[r2SCAN+U] Ce2O12W3 in #15: second-order elastic constant C44 = 28.7 GPa, second-order elastic constant C55 = 21.9 GPa, second-order elastic constant C66 = 40.7 GPa, second-order elastic constant C15 = -1.8 GPa, second-order elastic constant C25 = -6.5 GPa, second-order elastic constant C35 = 8.9 GPa
[r²SCAN] NbV2W in #225: average atomic basin volume of niobium from Bader analysis = 15.8 Å^3, average atomic basin volume of vanadium from Bader analysis = 11.4 Å^3, average atomic basin volume of tungsten from Bader analysis = 21.4 Å^3
[r2SCAN+rVV10] Ga3SeTe4Y8 in #166: orbital-resolved DOS at E_F for Y 4d (eV⁻¹ per Y atom) = 0.57, orbital-resolved DOS at E_F for Ga 4s (eV⁻¹ per Ga atom) = 0.002, orbital-resolved DOS at E_F for Ga 4p (eV⁻¹ per Ga atom) = 0.64, orbital-resolved DOS at E_F for Te 5s (eV⁻¹ per Te atom) = 0.003, orbital-resolved DOS at E_F for Te 5p (eV⁻¹ per Te atom) = 0.067, orbital-resolved DOS at E_F for Se 4p (eV⁻¹ per Se atom) = 0.023
[r2SCAN+rVV10] C10H12CdN4O4 in #2: first-neighbor distance r(N–H) = 1.05 Å, first-neighbor distance r(C–H) = 1.08 Å, first-neighbor distance r(C–O) = 1.26 Å, first-neighbor distance r(C–N) = 1.33 Å, first-neighbor distance r(C–C) = 1.39 Å, first-neighbor distance r(Cd–O) = 2.28 Å
[r²SCAN] Zr2GaN in P63/mmc: density of states at the Fermi level = 0.31 per eV per atom
[r²SCAN] Pd5Zr in #12: interband ε_2 at 3 eV = 20, interband ε_2 at 5 eV = 7.5
[r²SCAN] Al4Ga3PtSr2 in #115: ratio of absorption cross-section to particle volume for a small sphere suspended in water at wavelengths of 400 to 700 nm = 12 μm²/μm³, ratio of absorption cross-section to particle volume for a small sphere suspended in water at wavelengths of 700 to 1350 nm = 6.7 μm²/μm³
[r²SCAN] LaYPt4 in F-43m: interband ε_2 at 0.5 eV = 62, interband ε_2 at 0.75 eV = 68, interband ε_2 at 1 eV = 49, interband ε_2 at 1.25 eV = 26, interband ε_2 at 1.5 eV = 27, interband ε_2 at 2 eV = 31
[r2SCAN+rVV10] As2S6Sn3 in #147: V/N = 24.9 Å³/atom
[r²SCAN] Ag4Mg4Y3 in #71 (remark: metallic, and in good metals electrons carry most of the heat): bulk-to-shear modulus ratio = 4.21, longitudinal speed of sound = 3.87 km/s, v_t = 1.64 km/s, mean sound velocity v_m = 1.86 km/s, Θ_D = 194 K, theoretical minimum κ_L = 0.49 W/m-K
[r2SCAN+U] AlNpO3 in R-3c: average atomic basin volume of aluminum from Bader analysis = 3.0 Å^3, average atomic basin volume of neptunium from Bader analysis = 16.8 Å^3, average atomic basin volume of oxygen from Bader analysis = 11.1 Å^3
[r2SCAN+rVV10] CsPuTe2 in R-3m: enthalpy of formation = -1.47 eV atom⁻¹